DFT results

With r2SCAN+rVV10, we obtain for a (0 1 0)-oriented surface of As5La6Se (#12) (La2As2-terminated, with La2As2 beneath) a vacuum work function of 3.1 eV.

Calculations on a (0 0 1)-oriented surface of BaO3Pd2 (#141) (terminated by a half-occupied layer of Pd, with BaO3 beneath, from the bulk band edges) with r2SCAN yield an IP of 4.1 eV.

Calculations on a pair made of a missing Si atom and a vanadium substitutional on Si in 4H-CSi (#186) with HSE06 (remark: V_Si–v_Si can rearrange into a lower defect; v_Si can rearrange into a lower defect) yield a binding energy (EF = Ev + Eg/2, > 0 is attractive) of 0.74 eV.

With r2SCAN, we obtain for Al2Os (#139) a volume of 14 Å³ per atom.

With r2SCAN, we obtain for a (0 0 1)-oriented surface of Ir2Nb5Ti (#115) (terminated by a half-occupied layer of Ti, with Nb2Ir beneath) an outward displacement of the outermost Ti atoms relative to the slab centre of -0.15 Å.

With r2SCAN with HSE06 band edges, we obtain for the Sn_In defect in AgBi2InS5 (#36) an emission FWHM at room temperature for hole capture in charge state -1 of 0.34 eV.

With r2SCAN with HSE06 band edges, we obtain for the F_Se defect in Ga2GeSe (#122) (in the growth that favours it most) (remark: further charges may be stable) a formation energy (EF = Eg/2) of 1.85 eV.

Calculations on ILiSrTe (#166) with HSE06 yield a computed single-layer band gap of 3.63 eV.

With r2SCAN+U, we obtain for the (021) surface of CoPt3O6 (Cmmm) (ending in 2 O over O) a lowest empty surface level below the bottom of the conduction band of 0.52 eV and an isotropic surface stress f (tensile positive) of 2.3 N/m.

With r2SCAN, we obtain for a (0 0 1)-oriented surface of Ba2PtZn3 (#69) (terminated by 2 Zn, with Pt beneath and, on the other side, terminated by 2 Ba, with 2 Zn beneath) an average surface energy of the two slab faces of 0.74 J/m^2 and a mean tensile surface stress τ (in-plane average) of 0.5 N/m.

With r2SCAN+rVV10, we obtain for the (100) surface of rock-salt CaSe (Fm-3m) (ending in CaSe over CaSe) an isotropic surface stress f (tensile positive) of 1.0 N/m.

Calculations on a (1 0 0)-oriented surface of In3Rh (#136) (RhIn2-terminated, with RhIn2 beneath) with r2SCAN yield a vacuum work function of 3.9 eV.

Calculations on H migration by the interstitial mechanism in Ti (P63/mmc) (hcp) with r2SCAN yield a barrier to long-range migration in three dimensions of 0.55 eV.

Calculations on the C_As defect in AsK2Mg2P (#99) with r2SCAN+rVV10 with HSE06 band edges yield a (0/+) charge transition level above the VBM of 0.23 eV, a (0/+) charge transition level below the CBM of 2.04 eV, a (-/0) charge transition level above the VBM of 1.18 eV and a (-/0) charge transition level below the CBM of 1.09 eV.

Calculations on a (0 0 1)-oriented surface of Al2LaZn2 (#139) (terminated by a half-occupied layer of La, with Zn beneath) with r2SCAN yield a vacuum work function of 2.2 eV.

Calculations on Na_i migration in hexagonal BN (#194) (q = +1) with HSE06 yield a migration barrier in the (0 0 1) plane of 0.37 eV.